| Crystal | Symmetry | Method | Result |
|---|---|---|---|
| Bi2GaInAu4 | P2/m | DFT (r2SCAN) | occupation n_6p per Bi atom 3.1; occupied Bi 6p band centre relative to E_F -3.18 eV |
| Cs2H6TeO6Cl2 | P21/c | DFT (r2SCAN) | occupation n_5p per Cs atom 6.0; normalized first moment of the occupied Cs 5p projected density of states about the VBM -5.61 eV; occupation n_1s per H atom 0.3; normalized first moment of the occupied H 1s projected density of states about the VBM -5.74 eV; occupation n_5s per Te atom 0.8; normalized first moment of the occupied Te 5s projected density of states about the VBM -10.45 eV |
| TcCuO4Br | C2/m | r²SCAN+U | occupation n_4p per Br atom 5.2; normalized first moment of the occupied Br 4p projected density of states about the VBM -1.90 eV |
| SrCa3Pd8 | R3m | DFT (r2SCAN) | occupation n_4d per Pd atom 9.5; occupied Pd 4d band centre relative to E_F -2.77 eV |
| NaCdAsO4 | Pnma | DFT (r2SCAN) | occupation n_2p per O atom 5.1; normalized first moment of the occupied O 2p projected density of states about the VBM -2.16 eV |
| In2MgCa3 | Cmmm | DFT (r2SCAN) | occupation n_5s per In atom 1.6; occupied In 5s band centre relative to E_F -5.20 eV; occupation n_5p per In atom 3.1; occupied In 5p band centre relative to E_F -1.39 eV |
| Al4Cu9Sr | I4/mcm | DFT (r2SCAN) | occupation n_3d per Cu atom 9.7; occupied Cu 3d band centre relative to E_F -3.29 eV; occupation n_3p per Al atom 2.8; occupied Al 3p band centre relative to E_F -3.24 eV |
| CuPt2La2 | C2/m | DFT (r2SCAN) | occupation n_5d per La atom 2.1; occupied La 5d band centre relative to E_F -2.73 eV; occupation n_4f per La atom 0.2; occupied La 4f band centre relative to E_F -2.44 eV; occupation n_5d per Pt atom 9.0; occupied Pt 5d band centre relative to E_F -3.33 eV |
| SnAu2MgBa | I-4m2 | DFT (r2SCAN) | occupation n_5p per Sn atom 3.6; occupied Sn 5p band centre relative to E_F -2.69 eV |
| CuCo5Sc2B2 | P4/mbm | DFT (r2SCAN) | occupation n_2p per B atom 2.8; occupied B 2p band centre relative to E_F -3.86 eV |
| C8H17N5O5Zn | C2 | r²SCAN+rVV10 | occupation n_3d per Zn atom 10; normalized first moment of the occupied Zn 3d projected density of states about the VBM -4.50 eV; occupation n_2p per C atom 2.7; normalized first moment of the occupied C 2p projected density of states about the VBM -4.88 eV; occupation n_2p per O atom 4.9; normalized first moment of the occupied O 2p projected density of states about the VBM -3.94 eV |
| Fr3OAt | P6_3/mmc | r²SCAN+rVV10 | occupation n_2p per O atom 5.4; normalized first moment of the occupied O 2p projected density of states about the VBM -0.15 eV; occupation n_6p per At atom 5.7; normalized first moment of the occupied At 6p projected density of states about the VBM -2.49 eV |